First-principles data

| Compound | Space group | System | Theory | Remark | Result |
|---|---|---|---|---|---|
| H interstitial in amorphous In-Ga-Zn-O (In:Ga:Zn = 1:4:1) | - | averaged over samples, E_F at the CBM, relative to ½H2 | HSE06 (relaxed in HSE06) | a learned potential made the glass; not checked against measurements | E_f at the most stable site (q = +1) -0.66 eV; most-stable-site formation energy (charge -1, only hydridic H counted at -1) 0.25 eV |
| isolated neutral Li–Pd diatomic system | - | lowest-energy state found, classical scattering from the repulsive branch, Pd incident on Li at rest, as a function of laboratory energy | scalar-relativistic r2SCAN | not checked against measurements | S_n at 1633 eV 359 eV Å²; S_n at 4900 eV 573 eV Å²; S_n at 16334 eV 843 eV Å²; S_n at 49003 eV 1010 eV Å² |
| isolated neutral S–Mn diatomic system | - | lowest potential curve found, separated-atom asymptote set to zero | scalar-relativistic LDA | not checked against measurements | interaction potential at an internuclear distance of 0.5 Å 805.2 eV; interaction potential at an internuclear distance of 0.6 Å 469.0 eV; interaction potential at an internuclear distance of 0.7 Å 279.7 eV; interaction potential at an internuclear distance of 0.8 Å 161.5 eV; interaction potential at an internuclear distance of 0.9 Å 93.83 eV; interaction potential at an internuclear distance of 1 Å 56.77 eV |
| 4H-silicon carbide | - | gold-for-carbon substitution (AuC), polytype 4H, site C_h, q = +1, N_def = 1E20 cm^-3, carrier scattering excluded, direction-averaged | HSE06 (partly with r2SCAN force constants) + T-matrix and Boltzmann transport | the same calculation in r2SCAN missed its lab check on dopants that give free carriers; the defect's scattering is probably a little low; from a small supercell, whose images affect the defect strongly | κ_L (300 K, boundary MFP 20 nm) 22.3 W/mK; κ_L (300 K, boundary MFP 100 nm) 41.5 W/mK; κ_L (300 K, boundary MFP 1000 nm) 58.6 W/mK |
| bare monoclinic HfO2(-111) | - | surface O atom (bonded to H and 2 Hf; 0.1 Å above the adsorbate-free surface's top heavy atom) beside reacted acetic acid (split into C2H3O2 (on Hf) and H (on O)), coverage 0.76 per nm² | r2SCAN on r2SCAN+rVV10 geometries | other products may be lower | ground-state Bader charge of O -1.29 e; O Bader charge (core-hole state, incl. hole charge) -0.81 e |
| wurtzite Al0.75Sc0.25N with Y on 16.7% of the cation sites | - | (0001) film at +1% biaxial strain, one quasi-random Al28Sc12Y8N48 cell | r2SCAN+rVV10 | not checked against measurements | piezoelectrically stiffened longitudinal sound velocity along the c axis 8.00 km/s |
| pristine Mo(110) | - | reaction [C5H7O2]* + Ru(EtCp)2 → EtCp* + [C5H7O2]Ru(EtCp)* (Ru(EtCp)2 = bis(ethylcyclopentadienyl)ruthenium) at a full inhibitor layer of acetylacetone (enol) (bound by Hacac → C5H7O2* + ½ H2; 3.3 per nm²), 10 Pa gas pressure, 1.54 nm² cell | transition-state theory on optB88-vdW//r2SCAN+rVV10 | not checked against measurements; from a constrained structure, not a true saddle; the final products' energy is unknown; with estimated vibrations | log10 of net reaction events per site per second at 150 °C, disregarding competing reactions -53.3; log10 of net reaction events per site per second at 250 °C, disregarding competing reactions -43.4; log10 of net reaction events per site per second at 350 °C, disregarding competing reactions -36.6 |
| amorphous In-Ga-Zn oxide (In:Ga:Zn = 5:1:3) | - | O atom (bonded to 2 Ga and 1 Zn; 3.30 Å from the defect) at an O vacancy (charge +2; the missing O was bonded to 1 Ga and 2 Zn; nearest metals Zn at 2.4 Å, Zn at 2.5 Å, Ga at 2.7 Å, In at 2.9 Å and Ga at 3.4 Å) | r²SCAN | not checked against measurements; a learned potential made the glass; without the cell's charged background, about 0.2 eV higher per unit of positive charge; with the core hole its sign may differ | initial-state chemical shift of the O 1s binding energy from its mean in the defect-free film 0.32 eV; initial-state ΔBE(O 1s) vs. the same atom without the defect 0.25 eV |
| tetragonal B2 Nb2 Os1 | P4/mnc | structure optimized with r2SCAN | PBEsol | - | v_F (Fermi-surface average) 3.08 ×10⁵ m/s |
| TaNCl3(ads) → TaNCl2(ads) + Cl(ads) on ε-TaN(10-11) (N termination) | - | - | r2SCAN+rVV10//rev-vdW-DF2 | this method puts whole depositions too far uphill | reaction energy with each species adsorbed separately -0.79 eV |
| asymmetric Σ3 (55-1)/(117) tilt boundary about [1-10] in face-centred cubic aluminum | - | - | PBEsol | not checked against measurements | work of separation into two free surfaces 1.98 J/m² |
| InGaZnO4 in a low-density amorphous state at 5.24 g/cm³ | - | O atom (bonded to 3 In; to 3 In and 1 Zn without the defect; 3.14 Å from the defect) at an O vacancy holding two H (charge +2; as one H on metal and a hydroxyl; the missing O was bonded to 2 Ga and 1 Zn; nearest metals Ga at 1.9 Å, Ga at 1.9 Å, Zn at 2.6 Å, In at 3.6 Å and Ga at 3.8 Å) | LAK on r2SCAN geometries | such values missed their lab check; a learned potential made the glass | ¹⁷O C_Q 3.69 MHz |